{"formula": "InGa2AlSe4 (indium gallium aluminum selenide)", "sg": "P3m1, trigonal", "case": "neutral antisite Ga on the In sublattice (GaIn) (next to 1 Ga and 3 Se), simulation box of 48 atoms", "xc": "r2SCAN+D3(BJ)", "mean outward displacement of first-shell atoms from the defect site [Å]": -0.149, "displacement d_max of the most displaced host atom [Å]": 0.176}
{"formula": "Mg2Cd2S3Te", "sg": "R3m, rhombohedral", "case": "neutral vacant Te site (VTe), simulation box of 32 atoms", "xc": "r²SCAN", "mean outward displacement of first-shell atoms from the defect site [Å]": -0.267, "displacement d_max of the most displaced host atom [Å]": 0.441}
{"formula": "WMo8 intermetallic", "sg": "I4/mmm, tetragonal", "case": "neutral antisite W on the Mo sublattice (WMo) (next to 6 Mo and 2 W), simulation box of 27 atoms", "xc": "r²SCAN", "mean outward displacement of first-shell atoms from the defect site [Å]": 0.001, "displacement d_max of the most displaced host atom [Å]": 0.002}
{"formula": "HfZr3SeTe7", "sg": "Pm, monoclinic", "case": "neutral vacant Te site (VTe) (site 5 of 7), simulation box of 24 atoms", "xc": "r2SCAN+D3(BJ)", "mean outward displacement of first-shell atoms from the defect site [Å]": 0.050, "displacement d_max of the most displaced host atom [Å]": 0.054}
{"formula": "YNiGa intermetallic", "sg": "Pnma, orthorhombic", "case": "neutral antisite Ni on the Y sublattice (NiY), simulation box of 24 atoms", "xc": "r²SCAN", "mean outward displacement of first-shell atoms from the defect site [Å]": -0.059, "displacement d_max of the most displaced host atom [Å]": 0.242}
{"formula": "Cs2SeS2", "sg": "Cmc21", "case": "neutral Cs vacancy (site 1 of 2), 40-atom cell", "xc": "r²SCAN", "mean outward displacement of first-shell atoms from the defect site [Å]": 0.159, "displacement d_max of the most displaced host atom [Å]": 0.251}
{"formula": "MgIrRhAl intermetallic", "sg": "F-43m, cubic", "case": "neutral antisite Al on the Rh sublattice (AlRh), simulation box of 32 atoms", "xc": "r²SCAN", "mean outward displacement of first-shell atoms from the defect site [Å]": 0.083, "displacement d_max of the most displaced host atom [Å]": 0.096}
{"formula": "trilithium hexafluorovanadate (Li3VF6)", "sg": "C2/c, monoclinic", "case": "neutral vacant F site (Va_F) (site 1 of 9), simulation box of 60 atoms", "xc": "r²SCAN", "mean outward displacement of first-shell atoms from the defect site [Å]": 0.271, "displacement d_max of the most displaced host atom [Å]": 0.387}
{"formula": "Mg3Cd3S2Se4", "sg": "Cm, monoclinic", "case": "neutral antisite S on the Se sublattice (SSe) (site 2 of 4), simulation box of 36 atoms", "xc": "r²SCAN", "mean outward displacement of first-shell atoms from the defect site [Å]": -0.087, "displacement d_max of the most displaced host atom [Å]": 0.113}
{"formula": "GeAl2O4", "sg": "Ama2, orthorhombic", "case": "neutral vacant O site (VO) (site 3 of 3), simulation box of 42 atoms", "xc": "HSE06", "mean outward displacement of first-shell atoms from the defect site [Å]": -0.135, "displacement d_max of the most displaced host atom [Å]": 0.149}
{"formula": "Ti3Te2 (titanium telluride)", "sg": "I4/mmm, tetragonal", "case": "neutral antisite Te on the Ti sublattice (TeTi) (9-fold site), simulation box of 45 atoms", "xc": "r2SCAN+D3(BJ)", "mean outward displacement of first-shell atoms from the defect site [Å]": 0.162, "displacement d_max of the most displaced host atom [Å]": 0.390}
{"formula": "SrNiGe3 (strontium nickel germanide)", "sg": "I4mm, tetragonal", "case": "neutral vacant Ge site (VGe) (6-fold site), simulation box of 25 atoms", "xc": "r²SCAN", "mean outward displacement of first-shell atoms from the defect site [Å]": 0.204, "displacement d_max of the most displaced host atom [Å]": 0.206}
{"formula": "AgCuIn4 intermetallic", "sg": "Fmmm, orthorhombic", "case": "neutral vacant In site (VIn) (site 2 of 2), simulation box of 24 atoms", "xc": "r²SCAN", "mean outward displacement of first-shell atoms from the defect site [Å]": -0.035, "displacement d_max of the most displaced host atom [Å]": 0.359}
{"formula": "CoPt2Ni2", "sg": "I4mm", "case": "neutral Co-on-Ni antisite (next to 4 Co, 4 Ni and 4 Pt), 25-atom cell", "xc": "PBEsol", "mean outward displacement of first-shell atoms from the defect site [Å]": -0.006, "displacement d_max of the most displaced host atom [Å]": 0.012}
{"formula": "Zn6S3Se2Te", "sg": "C222, orthorhombic", "case": "neutral vacant S site (VS) (site 1 of 2), simulation box of 24 atoms", "xc": "HSE06", "mean outward displacement of first-shell atoms from the defect site [Å]": -0.035, "displacement d_max of the most displaced host atom [Å]": 0.704}
{"formula": "Nb3Mn5Co3Al intermetallic", "sg": "P3m1, trigonal", "case": "neutral vacant Mn site (VMn) (next to 3 Co and 3 Mn), simulation box of 36 atoms", "xc": "PBEsol", "mean outward displacement of first-shell atoms from the defect site [Å]": -0.054, "displacement d_max of the most displaced host atom [Å]": 0.088}
{"formula": "Y3PdIn2Al3 intermetallic", "sg": "P31m, trigonal", "case": "neutral antisite Pd on the Y sublattice (PdY), simulation box of 27 atoms", "xc": "r²SCAN", "mean outward displacement of first-shell atoms from the defect site [Å]": -0.024, "displacement d_max of the most displaced host atom [Å]": 0.214}
{"formula": "LaZrPd6", "sg": "P4/mmm", "case": "neutral Zr vacancy, 32-atom cell", "xc": "r²SCAN", "mean outward displacement of first-shell atoms from the defect site [Å]": -0.019, "displacement d_max of the most displaced host atom [Å]": 0.097}
{"formula": "Zr3Fe2Rh intermetallic", "sg": "P4/mmm, tetragonal", "case": "neutral vacant Rh site (VRh), simulation box of 24 atoms", "xc": "r²SCAN", "mean outward displacement of first-shell atoms from the defect site [Å]": -0.030, "displacement d_max of the most displaced host atom [Å]": 0.041}
{"formula": "Pb4SSe2Te", "sg": "R3m, rhombohedral", "case": "neutral vacant Pb site (VPb) (next to 6 Se), simulation box of 32 atoms", "xc": "r²SCAN", "mean outward displacement of first-shell atoms from the defect site [Å]": 0.101, "displacement d_max of the most displaced host atom [Å]": 0.131}
{"formula": "Pb5CdSe3Te3", "sg": "P3m1, trigonal", "case": "neutral vacant Te site (VTe) (site 3 of 3), simulation box of 36 atoms", "xc": "HSE06", "mean outward displacement of first-shell atoms from the defect site [Å]": -0.149, "displacement d_max of the most displaced host atom [Å]": 0.411}
{"formula": "NbW2SnS8 (niobium tungsten tin sulfide)", "sg": "P3m1, trigonal", "case": "neutral vacant W site (VW) (site 2 of 2), simulation box of 36 atoms", "xc": "r2SCAN+rVV10", "mean outward displacement of first-shell atoms from the defect site [Å]": 0.089, "displacement d_max of the most displaced host atom [Å]": 0.326}
{"formula": "Ga7As5Sb2", "sg": "Imm2, orthorhombic", "case": "neutral vacant As site (VAs) (site 1 of 3), simulation box of 28 atoms", "xc": "r²SCAN", "mean outward displacement of first-shell atoms from the defect site [Å]": -0.270, "displacement d_max of the most displaced host atom [Å]": 0.974}
{"formula": "W3MoS5Te3", "sg": "P3m1", "case": "neutral Te vacancy (site 1 of 3), 36-atom cell", "xc": "rVV10", "mean outward displacement of first-shell atoms from the defect site [Å]": -0.104, "displacement d_max of the most displaced host atom [Å]": 0.112}